Simulation summary

rhombohedral Sc₃Al₂N₅ [R3̄m, rhombohedral], -0.5% strain applied along the [0001] axis / DFT (PBEsol) / total energy per atom referenced to zero strain 0.404 meV atom⁻¹ / σ (uniaxial, tension positive) -2.376 GPa